Calculated properties

- Nb₂MoSi in P4₂/nbc, NM calculation: r²SCAN heat of formation -0.42 eV/atom
- CaCu₅(20-21) surface in P6/mmm: r²SCAN surface energy 1.34 J/m2
- Tm2Ir2Cu in Immm, (112) surface: r²SCAN surface energy 1.53 J/m2
- clinopyroxene CaNiGe₂O₆: r²SCAN+U density ρ 4.79 g/cm3, energy above the lowest-energy combination of other phases 6 meV per atom
- Fe₃TiO₆ in P1: r²SCAN+U (remark: the magnetic order is undecided) magnetization M 0.00 μB per atom
- Zr3Ni3N in Fd-3m, (111) surface, no spin: r²SCAN surface energy 1.93 J/m2
- Li₂BaAu₃ in P6/mmm: r²SCAN+rVV10 density ρ 10.07 g/cm3, energy above the lowest-energy combination of other phases 58 meV per atom, cohesive energy 3.37 eV/atom, DOS(EF) 0.40 per eV per atom
- Y₂GeP in Cmcm: HSE06 density ρ 5.12 g/cm3, energy above the lowest-energy combination of other phases 10 meV per atom
- ZrTi2O in Cc, neutral O vacancy: r²SCAN net moment change per monovacancy (ΔM_vac) 0.00 μ_B
- LaTa₂O₆(40-3) surface in C2/m: r²SCAN surface energy 0.94 J/m2
- B4 MgSe: r²SCAN+rVV10 density ρ 3.29 g/cm3, energy above the lowest-energy combination of other phases 19 meV per atom, cohesive energy 3.71 eV/atom [experimental value: MgSe (cubic): density = 4.2 g/cm³; MgSe (phase not stated): cohesive energy = 662 kJ/mol, or 3.43 eV per atom (heats of formation)]
- KGdCuO3 in C2/m: r²SCAN+U+rVV10 calculated minimum direct band gap 1.90 eV